Task: estimate the PET-OMat-S (machine-learned potential) result for ordered Mg₀.₂Cd₀.₄Hg₀.₄S in I4̄m2.
Answer: bulk modulus 52 GPa

Q: What does rVV10 give for GeSeTe in Pmm2?
A: The bulk modulus is 30 GPa.